Task: estimate the AM05 result for MgFeF6 (R-3).
Answer: calculated band gap 0.00 eV

Q: What does HSEsol give for Co2GaGe (Fm-3m) (+4.5% biaxial strain in the (001) plane, other dimensions held)?
A: The magnetic moment is 0.47 μB per atom.

Task: estimate the DFT-r2SCAN result for RuIr<sub>3</sub> (Cmmm).
Answer: volume 14.0 Å³ per atom

Q: What does BEEF-vdW give for CaAuAs (P6<sub>3</sub>mc) (on the lattice of CaAuSb) (remark: doubtful)?
A: The lowest optical phonon at the zone centre (negative if imaginary) is 18.33 cm⁻¹.